Calculated properties

Within r²SCAN+rVV10, Bi3Hf4Te [P-6m2] is found to have a mean atomic volume of 25.9 Å³/atom.
L12 Mn3Ge [Pm-3m] was studied in r²SCAN, by a search for non-collinear orders, where its total magnetization from a noncollinear calculation equals 3.68 μB per formula unit.
Within r²SCAN+U, CrGaO3 [C2/c] is found to have a total magnetic moment per atom of 0.00 μB per atom.
HgTe [F-43m] was studied in HSE06+D3, where its total magnetic moment per atom equals 0.00 μB per atom.
The (010) surface of SnCu2Te3 [Imm2] was studied in r2SCAN, where its surface energy γ equals 0.30 J m-2.
WSi15C16 [I-43m] was studied in r2SCAN, where its maximum atomic magnetic moment μ_max equals 0.76 μ_B, its magnetisation μ0M equals 0.00 T and its min(E_non-FM) − EFM equals -4 meV per magnetic atom.
Zn6Hf7 [I4/mmm] was studied in r2SCAN, where its bulk elastic modulus equals 123 GPa.
Within r2SCAN, CaZnSi3O8 [P-1] is found to have a bulk elastic modulus of 84 GPa.